Q: What does r2SCAN+rVV10 give for a freestanding ZrO2 membrane with (011) faces and 8 cation layers, derived from the monoclinic P21/c polymorph (NH substituted for O on both faces, 1 per face per 38 Å² cell) (remark: not checked against measurements)?
A: The average bond length d_avg between surface NH and its 3 coordinating cations is 2.33 Å, the mean net Bader charge of NH bridging 3 cations at the surface is -1.23 e, the average bond length of 2-fold coordinated surface O is 1.98 Å, the mean Bader charge of 2-coordinate oxygen at the surface is -1.22 e, the average bond length of 3-fold coordinated surface O is 2.12 Å and the mean Bader charge of 3-coordinate oxygen at the surface is -1.33 e.